Simulation summary

According to vdW-DF2, S4 Sr1 W1 [I41/a] has an E_f of -1.44 eV per atom.
According to DFT (r2SCAN), Bi2 Mg2 Sr1 [I4/mmm] has a lowest q = 0 optical phonon frequency ν_opt (minus sign if imaginary) of 47.98 cm-1.